Hf(0001) in contact with Ti2N(101) / r²SCAN+rVV10 / work of separation: 3.95 J/m² / work of adhesion (at most twice the metal's surface energy): 3.95 J/m² / spacing: 1.65 Å
P42/mnm MgSb2O6(001) on P42/mnm Bi2MgO6(100) / r²SCAN+rVV10 / work of separation: 2.26 J/m² / shortest distance across: 1.95 Å / interface dipole: 0.750 eV